[PET-MAD-S 1.6 (machine-learned potential)] TiWV2Ge2 [P4mm] (remark: doubtful: the cell is unstable against strain in DFT): shear modulus (Hill average) = 50.23 GPa, Young's modulus (Hill average) = 137.9 GPa, elastic constant C11 = 216.7 GPa, elastic constant C12 = 209.4 GPa, elastic constant C13 = 105.1 GPa, elastic constant C33 = 350.1 GPa
[SevenNet-0 (machine-learned potential)] BaHfSb2 [R-3m]: shear modulus (Hill average) = 15.58 GPa, Young's modulus (Hill average) = 42.35 GPa, elastic constant C11 = 67.55 GPa, elastic constant C12 = 33.59 GPa, elastic constant C13 = 45.17 GPa, elastic constant C33 = 72.66 GPa